{"formula": "indium gallium zinc oxide (ZnInGaO4)", "sg": "R3m, #160", "case": "tungsten-on-indium substitution", "xc": "DD-RSH-CAM", "remark": "a further charge may be stable", "highest stable defect charge state [e]": 3, "lowest stable charge state [e]": 0.00}